A (001)-oriented surface of Ba-Au-In compound Ba₃Au₄In₄ (Immm) (Au termination above 2 In) was studied in DFT-r2SCAN, where its E_vac − EF equals 3.87 eV.
Within r2SCAN+rVV10 with HSE06 band edges, Li on Ca's site in Ba2CaAl2As4 (C2/m) is found to have an E(0/−) - E_VBM of 0.04 eV and an E_CBM - E(0/−) of 0.80 eV.
A complex of a substitutional yttrium impurity at the aluminum site and a substitutional lanthanum impurity at the aluminum site (Y_Al–La_Al) in corundum (Al₂O₃) was studied in DFT-r2SCAN, where its energy of the lowest-lying structure found with net charge 0 and pair distance 3.85 Å, referenced to the closest pair equals 0.73 eV.
The (011) surface of Ca2RhPtZn (Imm2) (ending in Zn over Rh) was studied in DFT-r2SCAN, where its E_vac − EF equals 4.00 eV.
Within r2SCAN with HSE06 band edges, a vacancy on the palladium sublattice (V_Pd) in Rb₃PdH₅ (rubidium palladium hydride) (P4/mbm) (in equilibrium with the phases into which the crystal would decompose) is found to have an energy of formation for net charge +2 with the electron chemical potential at the VBM of -2.01 eV, an energy of formation for net charge +1 with the electron chemical potential at the VBM of -0.13 eV, an energy of formation for net charge 0 with the electron chemical potential at the VBM of 1.81 eV and an energy of formation for net charge -2 with the electron chemical potential at the VBM of 8.52 eV.
The (100) surface of BaAl4S7 (Pmn21) (ending in BaS over AlS2, from the bulk band edges) was studied in DFT-r2SCAN, where its VBM depth below vacuum equals 5.62 eV.
A substitutionally disordered alloy of As₂Te₁.₅Se₁.₅ (C2/m) was studied in DFT-HSE06, where its calculated SOC-corrected band gap equals 0.83 eV, its calculated minimum vertical gap between the valence and conduction bands equals 1.00 eV and its calculated bowing constant of the band gap equals 0.23 eV. Measurements on undoped As2Te1.5Se1.5 (alloy, amorphous) find an optical gap of 0.94 eV (optical absorption edge).
A selenium-on-cadmium antisite (Se_Cd) in Cd₄Te₃Se (P-43m) was studied in r2SCAN+rVV10 with HSE06 band edges, where its E(+/0) - E_VBM equals 0.19 eV, its E_CBM - E(+/0) equals 1.25 eV, its E(0/2−) - E_VBM equals 1.35 eV and its E_CBM - E(0/2−) equals 0.09 eV.
A (10-11)-oriented surface of BaMg₂Sb₂ (barium magnesium antimonide) (P-3m1) (Mg termination above Sb, from the bulk band edges) was studied in DFT-HSE06, where its VBM depth below vacuum equals 3.94 eV.
Within DFT-HSE06, a substitutionally disordered alloy of SnTe₀.₇₅Se₀.₂₅ (Pnma) is found to have a band gap from the valence band maximum to the conduction band edge near k = (0, 0.3, 0.24) of 0.98 eV, a band gap from the valence band maximum to the conduction band edge near k = (0, 0.32, 0) of 0.99 eV and a band gap from the valence band maximum to the conduction band edge near k = (0, 0.22, 0) of 1.06 eV.
A substitutional aluminum impurity at the boron site (Al_B) in B₂O₃-II was studied in r2SCAN with HSE06 band edges, where its E(0/4−) - E_VBM equals 7.23 eV and its E_CBM - E(0/4−) equals 3.40 eV.
Within r2SCAN+rVV10 with HSE06 band edges, interstitial indium (Inᵢ) in Mg₂In₂Se₅ (magnesium indium selenide) (P-3m1) is found to have an E(3+/+) - E_VBM of 0.92 eV, an E_CBM - E(3+/+) of 0.53 eV, an E(+/0) - E_VBM of 1.43 eV and an E_CBM - E(+/0) of 0.01 eV.